DFT results

Within r2SCAN molecular dynamics, one impact of a neutral 75 eV Ar atom on clean (0001)-oriented ruthenium surface (incident at 90° to the surface plane, undeflected path 0.77 and 1.30 Å from Ru atoms at the top and 2.0 Å below it, respectively, target temperature 0 K, depth increasing inward from the highest host atom) (remark: one trajectory, not a mean) is found to have a net potential-energy increase ΔE$_p$ after 19.6 fs of 32.72 eV, a net potential-energy increase ΔE$_p$ after 25 fs of 21.11 eV, a net potential-energy increase ΔE$_p$ after 42.8 fs of 21.49 eV, a net potential-energy increase ΔE$_p$ after 59.3 fs of 29.00 eV, a net potential-energy increase ΔE$_p$ after 74.7 fs of 27.07 eV and a net potential-energy increase ΔE$_p$ after 89.9 fs of 38.95 eV. Ru$_{65}$W$_{35}$ in the amorphous state (rapidly cooled from the liquid state) was studied in LDA on PBEsol geometries (remark: a learned potential made the glass), where its DOS at E$_F$ equals 0.86 states/(eV atom).